First-principles data

With r2SCAN+rVV10 with HSE06 band edges, we obtain for a tetragonal Ni3P(101)/monoclinic Nb2O5(001) stack (remark: this method failed a lab check: a barrier's change between two metals on one substrate) an electron barrier of 0.327 eV and a hole barrier of 3.78 eV.
With HSE06+SOC, we obtain for the AlP0.75As0.25/AlP heterojunction grown on AlP(001) an electron barrier from the first layer into the second of -0.0135 eV, a hole barrier from the first layer into the second of 0.235 eV, a theoretical first layer's gap of 2.03 eV and a theoretical second layer's gap of 2.25 eV.
Calculations on a tetragonal Ga2AsP(112) [zincblende (110)]/cubic ScPtSb(110) stack with r2SCAN+rVV10 yield a work of separation of 1.26 J/m², a shortest distance across of 2.43 Å and an interface dipole of 0.419 eV.
With r2SCAN, we obtain for an amorphous SiO2–HfO2 dielectric stack incorporating a layer of Ta–Nd–O with cation fractions of 75% Ta and 25% Nd (remark: a learned potential made the glass) a threshold shift of -0.137 V, an added thickness of 3.15 Å and an energy per cation from its crystalline oxide of -0.027 eV.